DFT results

PBE0-D3(BJ) run on gas-phase reaction Pt(C5Me5)2 → Pt(C5Me5) + C5Me5 finished: shortest Pt-C distance to the leaving ligand in the reactant = 2.107 angstrom, longest Pt-C bond length to the leaving ligand in the reactant = 2.759 angstrom, total Wiberg-Mayer bond order to the dissociating ligand = 1.09, net charge on the dissociating ligand in the undissociated reactant from Bader analysis = -0.13 e, electronic dissociation energy with fragments kept at their geometries in the reactant = 408 kJ mol⁻¹